Simulation summary

r²SCAN gives TmCuS2 [Pnma] (300 K) a lattice thermal conductivity along the a axis within a single 100 nm grain of 1.2 W/mK, a lattice thermal conductivity along the b axis within a single 100 nm grain of 1.9 W/mK and a phonon thermal conductivity in the c direction inside one 100 nm grain of 1.3 W/mK.
r²SCAN+U gives TiTaO4 [I41md] (300 K) a lattice thermal conductivity along the a axis within a single 100 nm grain of 6.2 W/mK, a lattice thermal conductivity along the b axis within a single 100 nm grain of 6.2 W/mK and a phonon thermal conductivity in the c direction inside one 100 nm grain of 5.6 W/mK.
r²SCAN+U gives MgCoO2 [P21/m] (600 K) a lattice thermal conductivity along the a axis within a single 100 nm grain of 4.5 W/mK, a lattice thermal conductivity along the b axis within a single 100 nm grain of 6.2 W/mK and a phonon thermal conductivity in the c direction inside one 100 nm grain of 5.0 W/mK.
r²SCAN predicts that Ba3Al10GeO20 [C2/m] (600 K) has a lattice thermal conductivity along the a axis within a single 100 nm grain of 2.4 W/mK, a lattice thermal conductivity along the b axis within a single 100 nm grain of 2.1 W/mK and a phonon thermal conductivity in the c direction inside one 100 nm grain of 2.8 W/mK.
r²SCAN+rVV10 gives FeTa2S6 [Cm] (600 K) a lattice thermal conductivity along the a axis within a single 100 nm grain of 8.0 W/mK, a lattice thermal conductivity along the b axis within a single 100 nm grain of 7.9 W/mK and a phonon thermal conductivity in the c direction inside one 100 nm grain of 1.4 W/mK.
r²SCAN predicts that LiSrGaN2 [C2/m] (at 600 K) has a lattice thermal conductivity along the a axis within a single 100 nm grain of 1.5 W/mK, a lattice thermal conductivity along the b axis within a single 100 nm grain of 1.3 W/mK and a phonon thermal conductivity in the c direction inside one 100 nm grain of 1.4 W/mK.
r²SCAN+U gives Mn2VO5 [C2/c] (at 300 K) a lattice thermal conductivity along the a axis within a single 100 nm grain of 4.1 W/mK, a lattice thermal conductivity along the b axis within a single 100 nm grain of 2.7 W/mK and a phonon thermal conductivity in the c direction inside one 100 nm grain of 2.7 W/mK.
r²SCAN gives CuAs2O4 [P42/mbc] (300 K) a lattice thermal conductivity along the a axis within a single 100 nm grain of 0.68 W/mK, a lattice thermal conductivity along the b axis within a single 100 nm grain of 0.68 W/mK and a phonon thermal conductivity in the c direction inside one 100 nm grain of 4.5 W/mK.